Simulation summary

With r2SCAN, we obtain for a substitutional N impurity at the O site in C-type Sc2O3 (net spin 0 μB at charge +1 and 1 μB at charge 0) (remark: a lower electronic state was found; the carrier changes its orbital on the way; one vibration describes it poorly; from an extrapolated curve; such barriers missed their lab check, and real ones can be far lower) a classical capture barrier from the configuration-coordinate curves (electron capture at charge +1) of 0.01 eV.
With DD-r2SCAN, we obtain for a vacancy of Si next to interstitial H in 4H-SiC (P63mc) (on the hexagonal site of Si, net spin 2 μB at charge -1 and 1 μB at charge -2, in a metastable form at charge -2) (remark: the spin is unsure; from an extrapolated curve; such barriers missed their lab check, and real ones can be far lower) a classical capture barrier from the configuration-coordinate curves (electron capture at charge -1) of 0.18 eV.
With HISS, we obtain for the Sn-vacancy pair (Sn_{Ga}–V_{In}) in ZnGaInO4 (P2/m, no. 10) (with its cations ordered, on the In site with 6 O neighbours at a mean 2.19 Å, net spin 1 μB at charge -1 and 0 μB at charge -2) (remark: the same atoms are lower as another defect; such barriers missed their lab check, and real ones can be far lower) a classical capture barrier from the configuration-coordinate curves (electron capture at charge -1) of 0.13 eV, a Marcus capture barrier (electron capture at charge -1) of 0.16 eV and a Marcus capture barrier (hole capture at charge -2) of 0.05 eV.
With HISS, we obtain for Sn on Ga's site next to interstitial H in wurtzite GaN (P63mc) (net spin 1 μB at charge +1 and 0 μB at charge 0, in a metastable form at charge 0) (remark: one charge is never the lowest (negative U); such barriers missed their lab check, and real ones can be far lower) a classical capture barrier from the configuration-coordinate curves (electron capture at charge +1) of 0.10 eV, a Marcus capture barrier (electron capture at charge +1) of 0.11 eV, a classical capture barrier from the configuration-coordinate curves (hole capture at charge 0) of 1.09 eV and a Marcus capture barrier (hole capture at charge 0) of 0.76 eV.
With r2SCAN, we obtain for the Mg-vacancy pair (Mg_{Hf}–V_{O}) in ZrHfO4 (Pc, no. 7) (on the O site with 2 Hf + 1 Zr neighbours at a mean 2.11 Å, net spin 0 μB at charge +2 and 1 μB at charge +1) (remark: one charge is never the lowest (negative U); one vibration describes it poorly; the host also self-traps holes; such barriers missed their lab check, and real ones can be far lower) a classical capture barrier from the configuration-coordinate curves (hole capture at charge +1) of 0.80 eV.
Calculations on the Ti-H pair (Ti_{Hf}–H_{i}) in monoclinic HfO2 (net spin 0 μB at charge -1 and 1 μB at charge -2, in a metastable form at charge -2) with DD-r2SCAN (remark: one charge is never the lowest (negative U); the pair isn't bound at some charges; such barriers missed their lab check, and real ones can be far lower) yield a classical capture barrier from the configuration-coordinate curves (electron capture at charge -1) of 0.10 eV and a Marcus capture barrier (electron capture at charge -1) of 0.07 eV.
Calculations on a substitutional Cr impurity at the Ti site in anatase TiO2 (net spin 2 μB at charge 0 and 3 μB at charge -1) with r2SCAN (remark: the carrier changes its orbital on the way; the host also self-traps holes; from an extrapolated curve; such barriers missed their lab check, and real ones can be far lower) yield a classical capture barrier from the configuration-coordinate curves (hole capture at charge -1) of 0.09 eV.
With r2SCAN, we obtain for a substitutional As impurity at the O site in m-ZrO2 (on the O site with 3 Zr neighbours at a mean 2.09 Å, net spin 0 μB at charge +5 and 1 μB at charge +4, in a metastable form at charge +4) (remark: it has rearranged away from the named sites; one charge is never the lowest (negative U); such barriers missed their lab check, and real ones can be far lower) a classical capture barrier from the configuration-coordinate curves (electron capture at charge +5) of 0.96 eV.
Calculations on the C-vacancy pair (C_{O}–V_{O}) in β-Ga2O3 (on the O site with 4 Ga neighbours at a mean 2.01 Å and the O site with 3 Ga neighbours at a mean 1.87 Å, net spin 1 μB at charge -1 and 0 μB at charge -2, in a metastable form at charge -1) with HSE06 (remark: one charge is never the lowest (negative U); the carrier changes its orbital on the way; the host also self-traps holes; from an extrapolated curve; such barriers missed their lab check, and real ones can be far lower) yield a classical capture barrier from the configuration-coordinate curves (hole capture at charge -2) of 1.15 eV.
Calculations on the B-O pair (B_{Si}–O_{N}) in β-Si3N4 (on the N site with 3 Si neighbours at a mean 1.74 Å, net spin 1 μB at charge -1 and 0 μB at charge -2, in a metastable form at charge -1) with HISS (remark: one charge is never the lowest (negative U); the pair isn't bound at some charges; such barriers missed their lab check, and real ones can be far lower) yield a classical capture barrier from the configuration-coordinate curves (electron capture at charge -1) of 0.00 eV, a Marcus capture barrier (electron capture at charge -1) of 0.00 eV and a Marcus capture barrier (hole capture at charge -2) of 1.10 eV.
With r2SCAN, we obtain for the Zn-vacancy pair (Zn_{Al}–V_{N}) in wurtzite AlN (P6_3mc, no. 186) (net spin 1 μB at charge +1 and 0 μB at charge 0) (remark: such barriers missed their lab check, and real ones can be far lower) a classical capture barrier from the configuration-coordinate curves (electron capture at charge +1) of 1.91 eV, a Marcus capture barrier (electron capture at charge +1) of 2.03 eV, a classical capture barrier from the configuration-coordinate curves (hole capture at charge 0) of 0.00 eV and a Marcus capture barrier (hole capture at charge 0) of 0.00 eV.
With HSE06, we obtain for a substitutional Fe impurity at the Zn site in zincite (ZnO) (net spin 5 μB at charge +1 and 4 μB at charge 0) (remark: such barriers missed their lab check, and real ones can be far lower) a classical capture barrier from the configuration-coordinate curves (electron capture at charge +1) of 0.21 eV and a classical capture barrier from the configuration-coordinate curves (hole capture at charge 0) of 0.68 eV.